Ag2Zn5Ga (space group I4mm, #107)
functional: DFT (r2SCAN)
reflectance (450 nm): 80 %
reflectance (550 nm): 79 %
reflectance (633 nm): 82 %
reflectance (650 nm): 82 %

La2MgZn4Si3 (space group P-4m2, #115)
functional: DFT (r2SCAN)
reflectance (450 nm): 54 %
reflectance (550 nm): 53 %
reflectance (633 nm): 50 %
reflectance (650 nm): 50 %